Simulation summary

Task: estimate the rev-vdW-DF2//r²SCAN+rVV10 result for the reaction Si-H* + Zr(NEtMe)4 → Si-NEtMe* + ZrH(NEtMe)3 (ligand's swap with surface hydrogen) on hydrogen-passivated Si(100)-2×1 surface with one H bonded to each dimer Si atom (periodic cell with a 1.18 nm² cross section) (remark: not checked against measurements).
Answer: E_ads before reaction (negative = bound) -0.88 eV, energy of reaction ΔEr (reactants and products both separated) 0.39 eV, reaction energy ΔE from non-interacting reactants to adsorbed products, desorption not included -0.52 eV and energy cost of releasing the product molecule from the surface into the gas phase 0.91 eV

Q: What does DFT-r2SCAN give for cleavage through a sheet of Cr on Ir sites in the (111) plane of Ir (space group Fm-3m) (3.91 Cr per nm² or 1 per 4 primitive cells of the plane, neutral cell, cut between atomic planes 2.22 Å apart) (remark: r2SCAN probably overstates the clean faces' magnetism)?
A: The traction at a rigid opening displacement of 0.25 Å is 36.3 GPa, the traction at a rigid opening displacement of 0.45 Å is 42.4 GPa, the traction at a rigid opening displacement of 0.65 Å is 39.5 GPa, the traction at a rigid opening displacement of 0.9 Å is 31.7 GPa, the traction at a rigid opening displacement of 1.4 Å is 16.4 GPa and the traction at a rigid opening displacement of 2.2 Å is 4.72 GPa.